DFT results

Mn3 Ni2 Si1 [Fd3̄m, No. 227] / r²SCAN (remark: the magnetic order is undecided) / net moment 0.7 μB per atom
NiAs-type VTe [P63/mmc] / HSE06 / largest atomic moment 2.64 μB / magnetisation 0.00 T / lead of parallel spins over the best other order -133 meV per magnetic atom